Computed values

Within HSE06@PBE, the (010) surface of Te2GeO6 [P21/c] (10.3 Å film) is found to have a computed VBM–CBM gap of 3.99 eV.